First-principles data

ordered Ge₂Sn₀.₅Si₀.₅N₄ [P1]; PBEsol+D3; CBM effective mass 0.20 m_0